Compound & Space group & Case & Theory & Remark & Result \\
\hline
In7NP3As3 & Imm2 & - & DFT (PBEsol) & - & lattice constant a 4.143 Å; lattice constant b 4.145 Å; lattice constant c 40.43 Å \\
Al₄Nb₃C₆ & R3̄m & V_C× center (next to 3 Al and 3 Nb), supercell of 52 atoms & DFT-LDA & - & density of states within about 0.4 eV of the Fermi level 0.271 states/eV per atom \\
CaNi₂SiAs & I4mm & - & r2SCAN meta-GGA & - & density of states within about 0.2 eV of the Fermi level 0.603 states/eV per atom \\
(112̄0)-oriented SrMgCu₂Ga₂ surface & P3̄m1 & film 6.4 angstroms in thickness & PET-MAD-S 1.6 (machine-learned potential) & - & surface energy 1.02 J/m2 \\
MoVS₃Se & Pmm2 & - & r2SCAN+D3(BJ) & - & lattice constant a 3.201 Å; lattice constant b 12.19 Å; lattice constant c 5.555 Å \\
Ca3Mg2Al7 & C2/m & (100) surface, 4.6 Å film & r2SCAN meta-GGA & - & work function 3.43 eV \\
YCuO₃ & Pnma & Ba_Y center, 1/8 substitution & DD-RSH-CAM & - & calculated gap between filled and empty levels 0.484 eV; net spin moment of the cell 1 μB; largest spin moment on one atom 0.673 μB \\
Nb₂TiSe₆ & C2/m & two-dimensional crystal, number of layers: 2 & HSE06+D3(BJ) & - & density of states within about 0.2 eV of the Fermi level 0.459 states/eV per atom \\
Ca₂MgAg₃ & P3̄m1 & Ta_Ca center (site 2 of 3), 1/12 substitution & r2SCAN+SOC & doubtful: it includes the strain energy of another functional's geometry & substitution energy 2.31 eV \\
Zn₂Cr₃AlSe₈ & R3̄m & - & HSE06 hybrid DFT & - & largest spin moment on one atom 3.136 μB \\
CuAlTe₂ (copper aluminum ditelluride) & P3m1 & - & r2SCAN meta-GGA & - & bulk modulus 52 GPa \\
BaSe₂O₅ (barium diselenite) & C2/c & - & PBEsol+D3 & - & hole mass (harmonic mean over directions) 1.394 m_e \\